Simulation summary

amorphous InGaZnO4 (cooled at 270 K/ps), O atom (neighbours Zn at 1.93 Å (which has 4 O), Zn at 1.98 Å (5 O), Ga at 2.07 Å (6 O), In at 2.11 Å (6 O)), defect-free, quenched sample 1, 1 eV broadening, energy scale calibrated to ZnO's measured peak
functional: LAK with a full core hole on r²SCAN geometries
remark: not checked against measurements; a learned potential made the glass
peak cross-section of the O K-edge absorption (1st of 3 peaks): 1.23 Mb
peak cross-section of the O K-edge absorption (2nd of 3 peaks): 0.64 Mb
peak cross-section of the O K-edge absorption (3rd of 3 peaks): 0.62 Mb